Formula, System, Functional, Remark, Result
an O vacancy holding one H in amorphous In-Ga-Zn oxide (In:Ga:Zn = 2:1:2), "Fermi level at the conduction band minimum, against ½O2 and ½H2", DD-PBE0, a learned potential made the glass; not checked against measurements, site-to-site standard deviation of the formation energy in charge state +1 0.35 eV
an O vacancy in amorphous InGaZnO4 of low density (5.24 g/cm³), "Fermi level at the conduction band minimum, against ½O2", HISS, a learned potential made the glass; not checked against measurements, site-to-site standard deviation of the formation energy in charge state +2 0.70 eV; site-to-site standard deviation of the formation energy in charge state 0 0.48 eV